HfO2 in Pca21, La on Hf's site next to Ta on Hf's site, charge -3, spin 1/2, about C1 symmetry, nucleus: Ta with 6 O at 2.00 to 2.39 Å and 1 Hf at 2.93 Å, part of the defect and with the most spin
functional: HSE
remark: transition-metal guests' couplings missed their lab check; much of the isotropic part may be the PAW potential's error; the PAW potential made test molecules' isotropic parts too large; the electron may be partly the host's own; the orbital term is left out, and may be large; the isotropic part lacks core polarization; in a test radical the isotropic part was over 25% off the all-electron value
isotropic ¹⁸¹Ta hyperfine coupling a: -205 MHz